{"compound": "Cs3ScPu2Se6", "space_group": "C2/m", "method": "r2SCAN+rVV10", "formation enthalpy [eV atom⁻¹]": -1.83}
{"compound": "mullite-type Ga2Fe2Bi2O9", "method": "r2SCAN+U", "formation enthalpy [eV atom⁻¹]": -1.75}
{"compound": "Sn4Au3PdLa2", "space_group": "P-4m2", "method": "r2SCAN meta-GGA", "formation enthalpy [eV atom⁻¹]": -0.71}
{"compound": "Na2Ru(NO)(NO2)4(OH)·2H2O", "space_group": "C2/m", "method": "r2SCAN meta-GGA", "formation enthalpy [eV atom⁻¹]": -0.80}
{"compound": "Mg3TiO8B2", "space_group": "Pmc21", "method": "r2SCAN meta-GGA", "formation enthalpy [eV atom⁻¹]": -2.98}
{"compound": "AgRhCa6Sr2", "space_group": "Fm-3m", "method": "r2SCAN meta-GGA", "formation enthalpy [eV atom⁻¹]": -0.17}
{"compound": "Ru3Ta2Sc", "space_group": "P4/mmm", "method": "r2SCAN meta-GGA", "formation enthalpy [eV atom⁻¹]": -0.57}
{"compound": "barium gallate (BaGa2O4)", "space_group": "C2", "method": "r2SCAN meta-GGA", "formation enthalpy [eV atom⁻¹]": -2.33}
{"compound": "IrRh3La2P4", "space_group": "P-4m2", "method": "r2SCAN meta-GGA", "formation enthalpy [eV atom⁻¹]": -1.20}
{"compound": "GaY2SbO7", "space_group": "Imma", "method": "r2SCAN meta-GGA", "formation enthalpy [eV atom⁻¹]": -2.82}
{"compound": "Rh4RaO8", "space_group": "R-3m", "method": "r2SCAN meta-GGA", "formation enthalpy [eV atom⁻¹]": -1.26}
{"compound": "AgSnSeS", "space_group": "P4mm", "method": "r2SCAN+rVV10", "formation enthalpy [eV atom⁻¹]": -0.27}
{"compound": "VTi4O8", "space_group": "P1", "method": "r2SCAN+U", "formation enthalpy [eV atom⁻¹]": -2.95}
{"compound": "Bi2CoSc5", "space_group": "Pbam", "method": "r2SCAN meta-GGA", "formation enthalpy [eV atom⁻¹]": -0.54}
{"compound": "Sc3TaPd12", "space_group": "P4/mmm", "method": "r2SCAN meta-GGA", "formation enthalpy [eV atom⁻¹]": -0.79}
{"compound": "Pt2B", "space_group": "Pnnm", "method": "r2SCAN meta-GGA", "formation enthalpy [eV atom⁻¹]": -0.28}
{"compound": "ZnAgGdP2", "space_group": "P3m1", "method": "r2SCAN meta-GGA", "formation enthalpy [eV atom⁻¹]": -0.79}
{"compound": "Ga2Ni2Pr3", "space_group": "Pbcm", "method": "r2SCAN meta-GGA", "formation enthalpy [eV atom⁻¹]": -0.50}
{"compound": "SnPt2SrSi", "space_group": "P4/nmm", "method": "r2SCAN meta-GGA", "formation enthalpy [eV atom⁻¹]": -0.93}
{"compound": "ZnGdRbS3", "space_group": "Cmcm", "method": "r2SCAN+rVV10", "formation enthalpy [eV atom⁻¹]": -1.74}
{"compound": "Ru3LaBa2O12", "space_group": "C2/m", "method": "r2SCAN meta-GGA", "formation enthalpy [eV atom⁻¹]": -1.91}
{"compound": "U3PbTl3Se8", "space_group": "R-3m", "method": "r2SCAN+rVV10", "formation enthalpy [eV atom⁻¹]": -1.11}
{"compound": "aurous cyanide (AuCN)", "space_group": "P6mm", "method": "r2SCAN+rVV10", "formation enthalpy [eV atom⁻¹]": 0.38}
{"compound": "MgHfZnGa", "space_group": "Pmmm", "method": "r2SCAN meta-GGA", "formation enthalpy [eV atom⁻¹]": -0.31}